Simulation summary

With TASK, we obtain for a near-interface O vacancy with N incorporated in an amorphous Al2O3/bixbyite In2O3(001) stack (4.7 Å from interface 1, on the bixbyite In2O3 side) (remark: one site in one model; the same calculation in HSE06 missed its lab check) an ε(+3/+2) − E_VBM of bixbyite In2O3 of 0.81 eV, an ε(+2/0) − E_VBM of bixbyite In2O3 of 0.66 eV and an ε(0/-1) − E_VBM of bixbyite In2O3 of 1.31 eV.